{"formula": "Ca3Sc2Si3O12", "sg": "Ia-3d", "case": "neutral Si vacancy, Si-rich", "xc": "r²SCAN", "defect formation enthalpy ΔH_f [eV]": 13.91}
{"formula": "CaAg", "sg": "Cmcm", "case": "neutral calcium vacancy defect, Ca-rich", "xc": "r²SCAN", "defect formation enthalpy ΔH_f [eV]": 2.01}